Simulation summary

r²SCAN ΔSCF on r²SCAN+rVV10 geometries gives an F atom (in ClF, which has no bond to the surface; bonded to Cl) of reacted ClF3 (split into ClF2 (with no bond to the surface) and F (on H)) on AlN(0001), with NH2 on three in four of the top Al atoms and NH3 on the rest (coverage 1.00 per nm²) (remark: not checked against measurements; the slab has an unscreened polarization field; other products may be lower; less sure, as electrons probably drifted into a level that the hole pulls down) a F 1s BE shift from the 3-atom average of F bonded to Cl in gas-phase ClF3 of -5.10 eV and a screening contribution to the F 1s CLS with respect to F bonded to Cl in ClF3(g), averaged over 3 such reference atoms of -1.53 eV.
optB86b-vdW predicts that a bilayer of GaSe-type GaInSe2 (Se-Ga-In-Se from the bottom) in AbbA BaaB stacking (stacking listed bottom to top, anions in uppercase) (remark: not checked against measurements) has a VBM relative to the vacuum level above of -5.951 eV and a vacuum-aligned CBM (top-side vacuum reference) of -4.940 eV.
r²SCAN+rVV10 predicts that a 4-atom Au cluster on TiN(111), with a full layer of F in the places of the next N (unreacted with the surface) (remark: this method missed its lab check; a larger cell may hold a lower, longer shape; rests on an intact structure that is metastable against reacting with the surface; an idealized termination) has an energy change on going from the flat-lying to the heaped or upright form of -0.04 eV.
HSE06 on r²SCAN geometries predicts that an O atom (neighbours Ga at 1.84 Å (which has 4 O), In at 2.02 Å (4 O), In at 2.08 Å (5 O); 2.44 Å from the defect) at an O vacancy holding one H (charge +1; as H on metal; the missing O was bonded to 3 In and 1 Ga; nearest metals In at 2.3 Å, In at 2.4 Å, Ga at 2.4 Å, In at 2.5 Å and Ga at 2.8 Å) in amorphous In-Ga-Zn oxide (In:Ga:Zn = 2:3:1) (remark: such values missed their lab check; a learned potential made the glass) has a C_Q(¹⁷O) of 5.32 MHz and a quadrupolar asymmetry parameter ηQ of 0.22.